According to HSE06, a Mg substitutional on Hf complexed with a F substitutional on O in ferroelectric orthorhombic hafnium(IV) oxide (global-minimum configuration found for each charge state) (remark: not checked against measurements) has a CTL (-1/-3) referenced to the valence band edge, cell volume changed hydrostatically by -1.5% of 5.845 eV, a CTL (-1/-3) referenced to the valence band edge, cell volume changed hydrostatically by +1.5% of 5.728 eV, a defect level E(-1/-3) − E$_{v}$, (001) biaxial strain of -2% of 5.754 eV, a defect level E(-1/-3) − E$_{v}$, (001) biaxial strain of +2% of 5.744 eV, an ε(-1/-3) − E$_{VBM}$ under [100] uniaxial stress at -1% strain of 5.773 eV and an ε(-1/-3) − E$_{VBM}$ under [100] uniaxial stress at +1% strain of 5.794 eV.
At the HSE06 level, the N vacancy complexed with a S substitutional on N in wurtzite aluminium nitride (global-minimum configuration found for each charge state) (remark: not checked against measurements) shows a CTL (0/-1) referenced to the valence band edge, cell volume changed hydrostatically by -1.5% of 4.947 eV, a CTL (0/-1) referenced to the valence band edge, cell volume changed hydrostatically by +1.5% of 4.899 eV, a defect level E(0/-1) − E$_{v}$, (001) biaxial strain of -2% of 5.104 eV, a defect level E(0/-1) − E$_{v}$, (001) biaxial strain of +2% of 4.734 eV, a Fermi level above E$_{V}$ at which the stable charge state changes between 0 and -1, for the lowest-energy defect orientation at -1% strain under uniaxial stress along [100] of 4.957 eV and a Fermi level above E$_{V}$ at which the stable charge state changes between 0 and -1, for the lowest-energy defect orientation at +1% strain under uniaxial stress along [100] of 4.887 eV.